Computed values

At the r2SCAN+rVV10 level, Tl2BiBr5 (Pnma) (remark: without LO-TO splitting) shows a highest zone-center phonon frequency of 157 cm⁻¹.

At the r2SCAN+rVV10 level, Li3LuF6 (R3) (remark: without LO-TO splitting) shows a highest zone-center phonon frequency of 479 cm⁻¹.